Simulation summary

When the (1 0 1) surface of PdAgSn4 (P4/mmm) (11.4 Å film) is calculated with r2SCAN (remark: doubtful), the density of states within about 0.2 eV of the Fermi energy is 0.430 states/eV per atom.
When Re at the Bi position in Bi2O2Se (I4/mmm) (1 in 18) is calculated with HSE06 (remark: doubtful: the result may have an error that comes from the set-up or the analysis), the largest atomic spin magnetic moment is 1.092 μB.
When MnFe9CoPt (P4mm) is calculated with r2SCAN+rVV10, the density of states within about 0.4 eV of the Fermi energy is 0.585 states/eV per atom, the spin polarization near EF is -52.80 % and the largest atomic spin magnetic moment is 3.343 μB.
We ran r2SCAN on a (100) film of Rb2NaMnF6 (about 12 Å thick, with H for the outermost F) (remark: doubtful: the result may have an error that comes from the set-up or the analysis) and found that its largest atomic spin magnetic moment is 3.458 μB.
When the (101) surface of RhPdBi4 (P4/mmm) (11.6 Å film) is calculated with r2SCAN+SOC (remark: doubtful: the k-mesh, or the interpolation on it, may be too coarse), the density of states within about 0.2 eV of the Fermi energy is 0.472 states/eV per atom.
We ran PBEsol on a (100) film of Sr2ZnPAs (about 14 Å thick (on the ordered crystal's own axes), with Sb for the outermost P) and found that its work function is 3.38 eV.
We ran r2SCAN on Ni at the vanadium position (site 1 of 2) in MnV2ZrO6 (R3) (1 in 8) and found that its unit cell dimension a is 5.204 angstrom, its length of lattice vector c is 13.92 angstrom, its ⟨dNN⟩ (dopant site, 6-fold coordination) is 2.073 angstrom and its volumetric strain based on volume per atom is -0.653 %.
When a sheet of InGa3Se4 is calculated with PBEsol (remark: doubtful), the ionization potential (IP) is 5.93 eV.
When corundum-type In2S3 is calculated with HISS, the calculated largest energy gap near the Fermi level is 2.166 eV and the calculated energy separation between the highest filled and lowest empty states is 2.166 eV. In the lab, In2S3 (β, I41/amd) shows a band gap of 2.1 eV (indirect).
When Ag at the Ge position in L12 Fe3Ge (12.5% Ag) is calculated with LDA, the density of states within about 0.4 eV of the Fermi energy is 0.750 states/eV per atom, the spin polarization near EF is -49.44 %, the net spin magnetic moment per cell is 53.95 μB and the largest atomic spin magnetic moment is 2.327 μB.
We ran HISS on the (11-20) surface of Cd4ZnSSe4 (R3m) (4.2 Å film) and found that its EA is 3.43 eV.
We ran r2SCAN on the (1 0 1) surface of Hf2MoSi2 (P4/mbm) (11.4 Å film) and found that its average nearest-neighbor distance is 2.533 angstrom, its separation of the film's two opposite outermost atomic planes is 10.66 angstrom and its closest atom–atom distance is 2.356 angstrom.
We ran LDA (VWN) on the (0 0 1) surface of MnSi2 (I4/mmm) (14.6 Å film) (remark: doubtful: it includes the strain energy of another functional's geometry) and found that its E_surf is 2.45 J m-2.
When Bi at the Se position in Hg2Zn2S3Se (Cm) (1 in 4) is calculated with BLYP (remark: doubtful: it includes the strain energy of another functional's geometry), the substitutional energy is 2.43 eV.
When Ti substituting for V in Cs2AgVS4 (Fddd) (1 in 4) is calculated with MACE-MPA-0 (machine-learned potential), the substitutional energy is -0.60 eV.
When BaPbVO4 (Cmcm) is calculated with HSE06 (remark: doubtful), the calculated band gap Eg is 0.76 eV.